Computed values

[r2SCAN+D4] Ti3Te2 (#139): density = 5.93 g/cm³, energy above competing phases = 78 meV/atom, states at Fermi level = 0.67 per eV per atom
[GGA-PBEsol] LiPtGe (Pnma): density = 9.56 g/cm³, energy above competing phases = 19 meV/atom, states at Fermi level = 0.34 per eV per atom
[r²SCAN] YHf3N4 (#65): density = 11.58 g/cm³, energy above competing phases = 40 meV/atom, cohesive energy = 7.20 eV/atom, states at Fermi level = 0.26 per eV per atom
[r2SCAN+rVV10] Sr2PBr (#166): density = 3.79 g/cm³, energy above competing phases = -57 meV/atom, cohesive energy = 4.06 eV/atom
[r²SCAN] V3C (#63): density = 6.38 g/cm³, energy above competing phases = 29 meV/atom, cohesive energy = 5.81 eV/atom, states at Fermi level = 0.46 per eV per atom
[r²SCAN] Sc2MgN (#59): density = 3.06 g/cm³, energy above competing phases = 33 meV/atom, cohesive energy = 4.72 eV/atom, states at Fermi level = 0.44 per eV per atom
[r2SCAN+rVV10] AgIn2AsTe2 (Cc): density = 5.84 g/cm³, energy above competing phases = 32 meV/atom, cohesive energy = 3.06 eV/atom
[r2SCAN+rVV10] Ba5In4Te4S7 (#44): density = 4.94 g/cm³, energy above competing phases = 1 meV/atom, cohesive energy = 4.23 eV/atom